First-principles data

Q: What does SCAN+rVV10 give for Na substituting for Ba in Ba3NiO4 (space group R-3c) (1 in 12)?
A: The net spin moment of the cell is 9 μB and the largest spin moment on one atom is 1.567 μB.

Task: estimate the r²SCAN result for an In atom occupying a Ga lattice site (next to 4 N) in Ga2 N1 P1 (space group #160) (site fraction 1/16).
Answer: lattice constant a 3.549 Å, lattice constant c 34.93 Å, mean distance from the doped site to its 4 nearest neighbours 2.218 Å and change in volume per atom 1.696 %

Q: What does r²SCAN give for Cr substituting for V in Ba3V2O8 (space group R-3m) (1 in 4)?
A: The substitution energy is 3.11 eV.

Q: What does MN12-SX give for a Te atom occupying a Se lattice site (site 1 of 2) in ordered BaS₀.₂₅Se₀.₇₅ (space group #47) (with 16.7% tellurium)?
A: The calculated widest gap near the Fermi level is 2.529 eV and the calculated gap between filled and empty levels is 2.529 eV.

Task: estimate the HSE06 result for the (001) F2 O4 Pb2 S1 surface (space group #15) (slab thickness = 8.2 Å).
Answer: calculated smallest direct gap 5.311 eV

Q: What does HSE06 give for a Sb atom occupying a Pb lattice site (next to 6 Se) in Mg1 Pb5 S2 Se4 (space group #2) (site fraction 1/20)?
A: The calculated widest gap near the Fermi level is 1.127 eV and the calculated gap between filled and empty levels is 0.000 eV.

Task: estimate the r²SCAN result for Hf3 Mg5 (space group #123).
Answer: volume 22.1 Å³ per atom

Q: What does r2SCAN+D4 give for neutral H in an interstitial position in Al1 Ga5 Sb6 (space group #25) (24 atoms/cell)?
A: The calculated gap between filled and empty levels is 0.000 eV.

Task: estimate the HISS result for Na8SbSe7 (space group P-6m2) (close pair) (remark: doubtful).
Answer: calculated widest gap near the Fermi level 0.693 eV

Q: What does r²SCAN give for a neutral vacant Ru site in B1 Ca1 Ru1 (space group #129) (24 atoms/cell)?
A: The density of states within about 0.4 eV of the Fermi level is 0.527 states/eV per atom.

Q: What does r2SCAN+SOC give for a neutral In self-interstitial in In1 La2 Pd3 Sn4 (space group #115) (30-atom supercell, elemental reference states) (remark: doubtful: it includes the strain energy of another functional's geometry)?
A: The defect formation energy is 3.48 eV.

Task: estimate the HISS result for Ti substituting for Sn in A15 V3Sn (space group Pm-3n) (25% Ti).
Answer: density of states within about 0.4 eV of the Fermi level 0.801 states/eV per atom

Task: estimate the LAK result for the (110) CsCl-type potassium fluoride surface (slab thickness = 9.0 Å).
Answer: calculated band gap 5.46 eV
Experimentally, bulk KF (Fm-3m) has a band gap of 10.8 eV.

Q: What does optB88-vdW give for layered perovskite Sr2RuO4 (space group I4/mmm)?
A: The density of states within about 0.4 eV of the Fermi level is 0.492 states/eV per atom.

Task: estimate the PBEsol result for Al4 La3 Lu1 O12 (space group #229).
Answer: mean electron mass 0.52 electron masses

Task: estimate the PBEsol result for a Cl atom occupying an O lattice site (next to 2 Mn and 1 Pd) in a sheet of Mn1 O4 Pd1 (site fraction 1/24) (remark: not the ground state).
Answer: net spin moment of the cell 17 μB and largest spin moment on one atom 2.505 μB

Task: estimate the PBEsol result for the (001) surface of RhPt2Cu8 (space group C2/m) (11.1 Å film).
Answer: surface energy 2.14 J/m²

Q: What does HSE03 give for Ba2 Ca1 Ge3 La3 Sn3 (space group #5) (remark: doubtful: it includes the strain energy of another functional's geometry)?
A: The energy of mixing from CaLaGeSn and BaLaGeSn in the Amm2 structure is 14.34 meV/atom.

Q: What does PBEsol give for the (010) surface of ZrMnP (space group Pnma) (5.4 Å film)?
A: The density of states within about 0.2 eV of the Fermi level is 0.791 states/eV per atom, the spin polarisation near the Fermi level is -16.04 % and the largest spin moment on one atom is 2.836 μB.

Q: What does r2SCAN+SOC give for the (100) C1 Hf1 N1 Zr1 surface (space group #119) (slab thickness = 9.2 Å)?
A: The density of states within about 0.2 eV of the Fermi level is 0.158 states/eV per atom.

Task: estimate the r2SCAN+D3(BJ) result for SnSi3S4Te4 (space group P1) (remark: doubtful: two programs disagree under rev-vdW-DF2).
Answer: lattice constant b 7.548 Å

Q: What does r²SCAN give for Au2 Ba1 Mg1 (space group #166)?
A: The density of states within about 0.2 eV of the Fermi level is 0.483 states/eV per atom and the mean Fermi velocity is 6.302 10⁵ m/s.

Task: estimate the r2SCAN+SOC result for a Bi atom occupying an As lattice site (9-fold site) in As4 Rh6 Sr1 (space group #187) (site fraction 1/12).
Answer: density of states within about 0.4 eV of the Fermi level 0.474 states/eV per atom

Task: estimate the r²SCAN result for a Se atom occupying a Br lattice site in Br1 In1 O4 Sb2 (space group #123) (site fraction 1/4).
Answer: substitution energy 2.20 eV